First-principles data

Calculations on the reaction NiO(iPr-dad)* → NiO* + iPr-dad* on Ni(111) (iPr-dad: 1,4-diisopropyl-1,4-diazabutadiene) with harmonic transition-state theory on rev-vdW-DF2 (remark: this method missed its lab check on barriers) yield a log10(k$_f$/s⁻¹) at 200 °C of 1.2, a log10(k$_f$/s⁻¹) at 300 °C of 3.2, a log10(k$_f$/s⁻¹) at 400 °C of 4.6 and a lg(k$_{rev}$/s⁻¹) at 300 °C, site-normalised, unit coverages of 9.9.
With harmonic transition-state theory on r²SCAN+rVV10//rev-vdW-DF2, we obtain for SiHCl$_3$(ads) → SiHCl$_2$(ads) + Cl(ads) on iPr-amd-precovered (1.3 nm⁻²) Ni/Si-terminated NiSi(111) (1.54 nm² cell, iPr-amd: N,N'-diisopropylacetamidinate) (remark: the same calculation in rev-vdW-DF2 missed its lab check on clean surfaces' barriers; a lower path, on which other bonds change too, may exist) a log10(k$_f$/s⁻¹) at 200 °C of -1.1, a log10(k$_f$/s⁻¹) at 300 °C of 1.3, a log10(k$_f$/s⁻¹) at 400 °C of 3.0, a lg(k$_{rev}$/s⁻¹) at 300 °C, site-normalised, unit coverages of -11.4 and a log10 γ (reaction probability per gas-phase collision with the surface, no blocking by the layer, 300 °C) of -10.6.
Calculations on the reaction Rh(acac)3* → Rh(CH$_3$C(O)CHC(CH$_2$)O)(acac)2* + H* on Rh(211) predosed with 5.6 NH per nm² (1.78 nm² cell, acac: acetylacetonate) with harmonic transition-state theory on r²SCAN+rVV10//rev-vdW-DF2 (remark: the same calculation in rev-vdW-DF2 missed its lab check on clean surfaces' barriers; the slab's lower magnetic state isn't used; may be too fast, as any rise to the separated fragments isn't counted) yield a log10(k$_f$/s⁻¹) at 200 °C of 7.2, a log10(k$_f$/s⁻¹) at 300 °C of 8.0 and a log10(k$_f$/s⁻¹) at 400 °C of 8.5.
With harmonic transition-state theory on rev-vdW-DF2, we obtain for the loss of one H atom from adsorbed BH$_3$ to the Mo(321) surface, leaving BH$_2$* and H*, at a boron precoverage of 16.2 atoms per nm² (simulation cell of 1.11 nm² in the surface plane) (remark: this method missed its lab check on clean surfaces' barriers; the barrier may be too high, as the path starts above the reactants' lowest state; the surface itself rearranges; the layer rearranges into a higher form than its reference, and a lower one may exist; the search may have missed a lower arrangement of the layer) a log10(k$_f$/s⁻¹) at 200 °C of 7.0, a log10(k$_f$/s⁻¹) at 300 °C of 8.1, a log10(k$_f$/s⁻¹) at 400 °C of 8.9, a lg(k$_{rev}$/s⁻¹) at 300 °C, site-normalised, unit coverages of 6.5 and a reactive sticking coefficient at 300 °C (log10) of 0.0.
With harmonic transition-state theory on optB88-vdW//rev-vdW-DF2, we obtain for NH$_3$* + O* → NH$_2$* + OH* over Ir(111) at an O precoverage of 9.7 per nm² (simulation cell of 1.03 nm² in the surface plane) (remark: the same calculation in rev-vdW-DF2 missed its lab check on clean surfaces' barriers; the layer rearranges into a higher form than its reference, and a lower one may exist; the search may have missed a lower arrangement of the layer) a log₁₀(k$_1$/s⁻¹), forward step, per site with θ = 1 for each adsorbed reactant, T = 200 °C of 7.1, a log₁₀(k$_1$/s⁻¹), forward step, per site with θ = 1 for each adsorbed reactant, T = 300 °C of 8.2, a log₁₀(k$_1$/s⁻¹), forward step, per site with θ = 1 for each adsorbed reactant, T = 400 °C of 8.9 and a lg(k$_{rev}$/s⁻¹) at 300 °C, site-normalised, unit coverages of 12.9.
With harmonic transition-state theory on rev-vdW-DF2, we obtain for the decomposition of chemisorbed or physisorbed SiClCH2CHCH2 to surface-bound SiCH2CHCH2 and Cl on Co/Si-terminated CoSi2(110) (remark: this method missed its lab check on barriers; the surface itself rearranges) a log10(k$_f$/s⁻¹) at 200 °C of 6.3, a log10(k$_f$/s⁻¹) at 300 °C of 7.6 and a log10(k$_f$/s⁻¹) at 400 °C of 8.5.
Calculations on the reaction TiCpCl3* → Ti(cyclo[CCHCHCHCH])Cl3* + H* on Al-terminated Al3Ti(110) precovered with 7.1 CH3 per nm² (simulation cell of 1.4 nm² in the surface plane) with harmonic transition-state theory on r²SCAN+rVV10//rev-vdW-DF2 (remark: the same calculation in rev-vdW-DF2 missed its lab check on clean surfaces' barriers; an adsorbed state may be short-lived; the layer has a lower arrangement that the search missed; the search may have missed a lower arrangement of the layer; the layer is metastable; may be too fast, as any rise to the separated fragments isn't counted) yield a log10(k$_f$/s⁻¹) at 200 °C of -8.1, a log10(k$_f$/s⁻¹) at 300 °C of -4.5 and a log10(k$_f$/s⁻¹) at 400 °C of -2.0.
Calculations on the reaction SiH$_2$Cl$_2$* → SiH$_2$Cl* + Cl* on Si-terminated Mo$_3$Si(110) precovered with 8.9 Cl per nm² (simulation cell of 1.35 nm² in the surface plane) with harmonic transition-state theory on optB88-vdW//rev-vdW-DF2 (remark: the same calculation in rev-vdW-DF2 missed its lab check on clean surfaces' barriers; it may split as it lands; the layer rearranges into a higher form than its reference, and a lower one may exist; DFT didn't follow the whole path) yield a log10(k$_f$/s⁻¹) at 200 °C of -22.1, a log10(k$_f$/s⁻¹) at 300 °C of -16.3 and a log10(k$_f$/s⁻¹) at 400 °C of -12.2.
Calculations on the reaction HCOOH* → COOH* + H* on Ru(0001) precovered with 11.8 F per nm² (1.02 nm² cell) with harmonic transition-state theory on RPBE//rev-vdW-DF2 yield a log10(k$_f$/s⁻¹) at 200 °C of -7.2, a log10(k$_f$/s⁻¹) at 300 °C of -3.9, a log10(k$_f$/s⁻¹) at 400 °C of -1.5 and a lg(k$_{rev}$/s⁻¹) at 300 °C, site-normalised, unit coverages of 7.4.
Calculations on the reaction SiH2I2* → SiH2I* + I* on Si-terminated C54-TiSi2(111) precovered with 3.9 (Cp) per nm² (simulation cell of 1.82 nm² in the surface plane) with harmonic transition-state theory on optB88-vdW//rev-vdW-DF2 (remark: the same calculation in rev-vdW-DF2 missed its lab check on clean surfaces' barriers; an adsorbed state may be short-lived; it may split as it lands; the layer has a lower arrangement that the search missed; the barrier may be far too high, as the top wasn't joined to the reactant; no saddle, as the path falls straight to the products) yield a log10(k$_f$/s⁻¹) at 200 °C of 0.3, a log10(k$_f$/s⁻¹) at 300 °C of 2.3 and a log10(k$_f$/s⁻¹) at 400 °C of 3.6.
Calculations on the AlI$_3$–F bond-breaking step AlFI$_3$* → AlI$_3$* + F* on Al-terminated D023-ZrAl$_3$(110) with harmonic transition-state theory on RPBE//rev-vdW-DF2 (remark: DFT didn't follow the whole path) yield a log10(k$_f$/s⁻¹) at 200 °C of 4.0, a log10(k$_f$/s⁻¹) at 300 °C of 5.5, a log10(k$_f$/s⁻¹) at 400 °C of 6.6 and a lg(k$_{rev}$/s⁻¹) at 300 °C, site-normalised, unit coverages of 0.8.
Calculations on the reaction Al(CH3)3* → Al(CH3)2* + CH3* on Al-terminated RuAl(100) precovered with 5.6 Cl per nm² (1.07 nm² cell) with harmonic transition-state theory on optB88-vdW//rev-vdW-DF2 (remark: the same calculation in rev-vdW-DF2 missed its lab check on clean surfaces' barriers; the search may have missed a lower arrangement of the layer) yield a log10(k$_f$/s⁻¹) at 200 °C of 9.1, a log10(k$_f$/s⁻¹) at 300 °C of 10.0, a log10(k$_f$/s⁻¹) at 400 °C of 10.6, a lg(k$_{rev}$/s⁻¹) at 300 °C, site-normalised, unit coverages of 6.6 and a log10 γ (reaction probability per gas-phase collision with the surface, no blocking by the layer, 300 °C) of 0.0.
With harmonic transition-state theory on rev-vdW-DF2, we obtain for the reaction Ti(cyclo[CCHCHCHCH])(CH3)2(Cp)* → Ti(CH3)2(Cp)* + cyclo[CCHCHCHCH]* on Si-terminated TiSi(210) (axes b < c < a) (remark: this method missed its lab check on barriers; an adsorbate's ring lies on the surface, and has nearly left its metal) a log10(k$_f$/s⁻¹) at 200 °C of 2.5, a log10(k$_f$/s⁻¹) at 300 °C of 4.2 and a log10(k$_f$/s⁻¹) at 400 °C of 5.3.
With harmonic transition-state theory on RPBE//rev-vdW-DF2, we obtain for the reaction Al(CH3CH(CH2)CH3)Cl2* → AlCl2* + CH3CH(CH2)CH3* on Al/Cu-terminated η2-CuAl(001) (axes b < c < a) a log10(k$_f$/s⁻¹) at 200 °C of 5.7, a log10(k$_f$/s⁻¹) at 300 °C of 7.0, a log10(k$_f$/s⁻¹) at 400 °C of 7.8, a lg(k$_{rev}$/s⁻¹) at 300 °C, site-normalised, unit coverages of 10.3 and a reactive sticking coefficient at 300 °C (log10) of -1.8.
With harmonic transition-state theory on RPBE//rev-vdW-DF2, we obtain for dissociation of adsorbed Si$_3$H$_8$ into SiH$_3$SiHSiH$_3$* and H* on Ni-terminated δ-Ni$_2$Si(100) (lattice parameters b < a < c) bearing 5.7 Cl atoms per nm² (simulation cell of 1.05 nm² in the surface plane) (remark: an adsorbed state may be short-lived; it may split as it lands) a log10(k$_f$/s⁻¹) at 200 °C of 5.4, a log10(k$_f$/s⁻¹) at 300 °C of 6.7 and a log10(k$_f$/s⁻¹) at 400 °C of 7.5.
Calculations on the dissociation of adsorbed Al(C$_2$H$_5$)$_3$ into adsorbed Al(C$_2$H$_5$)$_2$ and C$_2$H$_5$ on the Al/Ni-terminated NiAl(110) surface bearing 2.1 PF$_3$ per nm² (simulation cell of 0.94 nm² in the surface plane) with harmonic transition-state theory on r²SCAN+rVV10//rev-vdW-DF2 (remark: the same calculation in rev-vdW-DF2 missed its lab check on clean surfaces' barriers; may be too fast, as any rise to the separated fragments isn't counted) yield a log10(k$_f$/s⁻¹) at 200 °C of 12.6, a log10(k$_f$/s⁻¹) at 300 °C of 12.7, a log10(k$_f$/s⁻¹) at 400 °C of 12.7 and a log10 γ (reaction probability per gas-phase collision with the surface, no blocking by the layer, 300 °C) of 0.0.
With harmonic transition-state theory on optB88-vdW//rev-vdW-DF2, we obtain for dissociation of Al(CH$_3$CH(CH$_2$)CH$_3$)3* into Al(CH$_3$CH(CH$_2$)CH$_3$)2* and CH$_3$CH(CH$_2$)CH$_3$* on Al-terminated Ni$_2$Al$_3$(10-11) (remark: the same calculation in rev-vdW-DF2 missed its lab check on barriers) a log10(k$_f$/s⁻¹) at 200 °C of 12.5, a log10(k$_f$/s⁻¹) at 300 °C of 12.5, a log10(k$_f$/s⁻¹) at 400 °C of 12.6, a lg(k$_{rev}$/s⁻¹) at 300 °C, site-normalised, unit coverages of 4.4 and a reactive sticking coefficient at 300 °C (log10) of 0.0.
With harmonic transition-state theory on optB88-vdW//rev-vdW-DF2, we obtain for the reaction Hf(CH3O)(MeCp)2(CH3)(NH2)* → Hf(CH3O)(MeCp)2(NH2)* + CH3* on Hf/N-terminated HfN(100) (remark: the same calculation in rev-vdW-DF2 missed its lab check on barriers; only an estimate, as no saddle converged) a log10(k$_f$/s⁻¹) at 200 °C of 3.4, a log10(k$_f$/s⁻¹) at 300 °C of 5.1, a log10(k$_f$/s⁻¹) at 400 °C of 6.3 and a lg(k$_{rev}$/s⁻¹) at 300 °C, site-normalised, unit coverages of -5.4.
Calculations on the reaction Zr(CH3)2Cp2* + H* → Zr(CH3)2(Cp)* + CpH* on Si-terminated ZrSi2(021) (axes c < a < b) with harmonic transition-state theory on optB88-vdW//rev-vdW-DF2 (remark: the same calculation in rev-vdW-DF2 missed its lab check on barriers; the saddle is only one stage's, and another may be higher; a much lower path may exist; DFT didn't follow the whole path) yield a log₁₀(k$_1$/s⁻¹), forward step, per site with θ = 1 for each adsorbed reactant, T = 200 °C of -12.3, a log₁₀(k$_1$/s⁻¹), forward step, per site with θ = 1 for each adsorbed reactant, T = 300 °C of -7.9, a log₁₀(k$_1$/s⁻¹), forward step, per site with θ = 1 for each adsorbed reactant, T = 400 °C of -4.7 and a lg(k$_{rev}$/s⁻¹) at 300 °C, site-normalised, unit coverages of -8.6.
Calculations on the reaction Cu(Me-amd)* → Cu* + Me-amd* on Al-terminated θ-CuAl2(001) (Me-amd: N,N'-dimethylacetamidinate) with harmonic transition-state theory on optB88-vdW//rev-vdW-DF2 (remark: the same calculation in rev-vdW-DF2 missed its lab check on barriers; the saddle has no imaginary mode on a rigid slab) yield a log10(k$_f$/s⁻¹) at 200 °C of 10.0, a log10(k$_f$/s⁻¹) at 300 °C of 10.4 and a log10(k$_f$/s⁻¹) at 400 °C of 10.7.
Calculations on the dissociation of adsorbed Rh(CH$_2$CHCH$_2$)(CO)$_2$ into adsorbed Rh(CO)$_2$ and CH$_2$CHCH$_2$ on the Al/Rh-terminated RhAl(110) surface bearing 5.9 CH$_3$ per nm² (simulation cell of 1.01 nm² in the surface plane) with harmonic transition-state theory on RPBE//rev-vdW-DF2 (remark: the barrier may be too high, as the path starts above the reactants' lowest state; the layer rearranges into a higher form than its reference, and a lower one may exist; the saddle is mainly another motion than the bond's breaking; may be too fast, as any rise to the separated fragments isn't counted; the reactant is unbound in this method, so this means little) yield a log10(k$_f$/s⁻¹) at 200 °C of -9.0, a log10(k$_f$/s⁻¹) at 300 °C of -5.2 and a log10(k$_f$/s⁻¹) at 400 °C of -2.4.
With harmonic transition-state theory on r²SCAN+rVV10//rev-vdW-DF2, we obtain for the reaction Al(C2H5)3* → Al(C2H5)2* + C2H5* on Al-terminated γ-TiAl(110) precovered with 17.5 F per nm² (simulation cell of 1.37 nm² in the surface plane) (remark: the same calculation in rev-vdW-DF2 missed its lab check on clean surfaces' barriers; the surface itself rearranges; the layer has a lower arrangement that the search missed; the barrier may be too high, as the path starts above the reactants' lowest state; the search may have missed a lower arrangement of the layer; may include a further rebuilding of the surface; the slab's lower magnetic state isn't used; may be too fast, as any rise to the separated fragments isn't counted) a log10(k$_f$/s⁻¹) at 200 °C of 4.8, a log10(k$_f$/s⁻¹) at 300 °C of 6.1 and a log10(k$_f$/s⁻¹) at 400 °C of 7.0.
With harmonic transition-state theory on r²SCAN+rVV10//rev-vdW-DF2, we obtain for SiH(CH$_3$)$_3$(a) → SiH(CH$_3$)$_2$(a) + CH$_3$(a) on the platinum (111) surface (remark: the same calculation in rev-vdW-DF2 missed its lab check on barriers; it probably has a faster way to split) a log10(k$_f$/s⁻¹) at 200 °C of 2.1, a log10(k$_f$/s⁻¹) at 300 °C of 3.8, a log10(k$_f$/s⁻¹) at 400 °C of 5.0, a lg(k$_{rev}$/s⁻¹) at 300 °C, site-normalised, unit coverages of -6.1 and a reactive sticking coefficient at 300 °C (log10) of -5.8.
With harmonic transition-state theory on r²SCAN+rVV10//rev-vdW-DF2, we obtain for the reaction SiH3CH3* → SiH2CH3* + H* on Si-terminated NiSi2(111) precovered with 5.2 CH2CHCH2 per nm² (1.15 nm² cell) (remark: the same calculation in rev-vdW-DF2 missed its lab check on clean surfaces' barriers; the surface itself rearranges; the layer has a lower arrangement that the search missed; the search may have missed a lower arrangement of the layer) a log10(k$_f$/s⁻¹) at 200 °C of -1.1, a log10(k$_f$/s⁻¹) at 300 °C of 1.0, a log10(k$_f$/s⁻¹) at 400 °C of 2.4 and a lg(k$_{rev}$/s⁻¹) at 300 °C, site-normalised, unit coverages of -2.7.